First-principles data

nickel gold telluride (Ni2AuTe3) (P-3m1, No. 164) by r2SCAN meta-GGA => average net Bader charge per Ni atom 0.10 e, average net Bader charge per Au atom -0.23 e, average net Bader charge per Te atom 0.01 e